DFT results

substrate-free HfO₂ film with a thickness of 6 cation layers, cut parallel to the (111) plane of the polar Pca21 crystal, P ∥ c, 1 × (OH⁻ at +P, H⁺ at −P), 2 Al_Hf + 1 V_O per 45 Å² cell, dopants in the +P surface cation layer by r²SCAN+rVV10 (remark: not checked against measurements; includes a lasting rearrangement of the host) → solution energy relative to corundum and monoclinic HfO₂ 0.482 eV per Al